DFT results

formula & space group & method & remark & result \\
\hline
IrSr2H5 & I4mm & DFT-PBEsol & without LO-TO splitting & maximum zone-center phonon frequency (no LO-TO splitting) 1945 1/cm \\
InKGe2O6 & C2/c & hybrid DFT (HSE06) & - & calculated E_gap 4.36 eV \\